Calculated properties

With vdW-DF-C09, we obtain for arsenic incorporated on the phosphorus sublattice (As_P) (next to 4 Ir, 2 Ru and 3 Sc) in scandium ruthenium iridium phosphide Sc3RuIr2P3 (#38) (As doping level: 16.7%) a density of states within about 0.4 eV of the Fermi level of 0.452 states/eV per atom.

Calculations on the tungsten telluride WTe2 (#31) with LDA yield a density of states within about 0.4 eV of the Fermi level of 0.301 states/eV per atom.

With optB88-vdW, we obtain for antimony incorporated on the germanium sublattice (Sb_Ge) (site 2 of 2) in Si4CGe3 (#38) (site fraction 1/12) a density of states within about 0.4 eV of the Fermi level of 0.138 states/eV per atom.

With LDA, we obtain for a neutral V vacancy in VMoS2Se2 (P3m1) (24-atom cell) a density of states within about 0.4 eV of the Fermi level of 0.290 states/eV per atom, a net spin moment of the cell of 0.002 μB and a largest spin moment on one atom of 0.001 μB.

With PBE+D3(BJ), we obtain for bismuth incorporated on the tellurium sublattice (Bi_Te) (site 2 of 4) in MoSTe (#6) (Bi doping level: 12.5%) a density of states within about 0.4 eV of the Fermi level of 0.420 states/eV per atom.

Calculations on NbWSSe3 (#25) with GFN1-xTB (tight binding) yield a density of states within about 0.4 eV of the Fermi level of 0.552 states/eV per atom.

Calculations on the neutral titanium vacancy (V_Ti) in Ta3Ti intermetallic (#225) (32-atom simulation cell) with PBE yield a density of states within about 0.4 eV of the Fermi level of 1.444 states/eV per atom.

Calculations on CoNiAl2 intermetallic (#12) ((001) biaxial strain, ε∥ = +0.5%) with PBEsol yield a density of states within about 0.4 eV of the Fermi level of 0.566 states/eV per atom.

With r2SCAN, we obtain for the neutral tungsten vacancy (Vac_W) in tungsten vanadium selenide WVSe4 (#187) (24-atom simulation cell) a density of states within about 0.4 eV of the Fermi level of 0.424 states/eV per atom, a spin polarisation near the Fermi level of -8.67 %, a net spin moment of the cell of 3.994 μB and a largest spin moment on one atom of 1.086 μB.

Calculations on a neutral Ir-on-Si antisite (6-fold site) in TiIrSi2 (P21/m) (32-atom cell) with PBEsol yield a density of states within about 0.4 eV of the Fermi level of 0.546 states/eV per atom.

Calculations on LuZrPtAu3 intermetallic (#8) with PBE yield a density of states within about 0.4 eV of the Fermi level of 0.348 states/eV per atom.

With PW91, we obtain for a neutral hydrogen interstitial (H_i) in MoAl5 intermetallic (#182) (36-atom simulation cell) a density of states within about 0.4 eV of the Fermi level of 0.204 states/eV per atom.

With optB86b-vdW, we obtain for the hafnium nickel phosphide Hf4NiP (#124) a density of states within about 0.4 eV of the Fermi level of 0.812 states/eV per atom.

Calculations on a neutral hydrogen interstitial (H_i) in TaMoSe2Te2 (#156) (24-atom simulation cell) with LDA yield a density of states within about 0.4 eV of the Fermi level of 0.303 states/eV per atom.

Calculations on B2 AlNi (#221) with r2SCAN yield a density of states within about 0.4 eV of the Fermi level of 0.434 states/eV per atom.

With rev-vdW-DF2, we obtain for Zn substituting for Si (next to 6 Si, 5 Ti and 1 W) in WTi3Si2Ge2 (Pm) (1 in 8) a density of states within about 0.4 eV of the Fermi level of 0.666 states/eV per atom.